Q: What does r2SCAN+rVV10//rev-vdW-DF2 give for the (110) facet of RhAl, Al/Rh-terminated, with adsorbed CH3 (surface cell area 1.01 nm²) (remark: not checked against measurements)?
A: The mean adsorption energy per adsorbate (negative if bound) (1.0 per nm²) is -1.90 eV, the mean adsorption energy per adsorbate (negative if bound) (3.0 per nm²) is -1.84 eV, the mean adsorption energy per adsorbate (negative if bound) (4.9 per nm²) is -1.82 eV, the mean adsorption energy per adsorbate (negative if bound) (5.9 per nm²) is -1.76 eV, the mean adsorption energy per adsorbate (negative if bound) (7.9 per nm²) is -1.67 eV and the mean adsorption energy per adsorbate (negative if bound) (8.9 per nm²) is -1.61 eV.